Calculated properties

lanthanum cobalt arsenide LaCo<sub>2</sub>As<sub>2</sub> [I4/mmm], (101) face, d<sub>slab</sub> = 11.2 Å by PBEsol -> magnetization M 0.17 μB/atom
Ir4Al [I4/m], (101) surface, 9.7 Å film by HSE06 -> E<sub>vac</sub> − E<sub>F</sub> 4.81 eV
Ti<sub>5</sub>In<sub>11</sub> intermetallic [P4mm], substitutional Ge on the In site (Ge<sub>In</sub>) (site 6 of 7), 1 of 22 replaced by OFR2 -> density of states within about 0.4 eV of the Fermi energy 0.549 states/eV per atom
magnesium manganese oxide Mg<sub>3</sub>MnO<sub>4</sub> [Cmmm], neutral Mn monovacancy (V<sub>Mn</sub>), simulation box of 32 atoms by TASK -> net spin magnetic moment per cell 5 μ_B, max. atomic spin moment m<sub>s</sub> 4.540 μ_B
Y<sub>6</sub>MnSn<sub>2</sub> intermetallic, (10-10) slab, film thickness ~14 Å, plane indexed on the ordered lattice by PBEsol -> density of states within about 0.2 eV of the Fermi energy 0.924 states/eV per atom, max. atomic spin moment m<sub>s</sub> 2.511 μ_B
Ga<sub>5</sub>AlP<sub>3</sub>Sb<sub>3</sub> [Pmm2], neutral Ga-on-Sb antisite (Ga<sub>Sb</sub>) (site 3 of 3), relative to the pure elements, supercell of 24 atoms by MACE-MPA-0 (machine-learned potential) -> formation enthalpy 0.61 eV
Cu<sub>3</sub>Al<sub>4</sub> intermetallic [R-3m], (11-20) face, d<sub>slab</sub> = 4.2 Å by optB88-vdW -> E<sub>vac</sub> − E<sub>F</sub> 4.28 eV
Ba2SbSnP [P21/m], (010) surface, 9.2 Å film by MS-PBEl (remark: doubtful: it includes the strain energy of another functional's geometry) -> surface energy σ 0.39 J/m2